Simulation summary

Compound & Space group & System & Method & Remark & Electron affinity [eV] \\
\hline
In2NP & #156 & (11-20)-oriented surface, 3.9 Å film & HSE03 & - & 3.59 \\
aluminum gallium phosphide (AlGa5P6) & #8 & (010)-oriented surface, 5.8 Å film & GGA-PBE & - & 5.00 \\
ordered InSe0.5S0.5 & #186 & freestanding sheet, 3 layers & LAK & doubtful & 4.64 \\
ordered In0.4Ga0.6As & #5 & (100)-oriented surface, 18.5 Å film & HSE06@PBE & - & 3.65 \\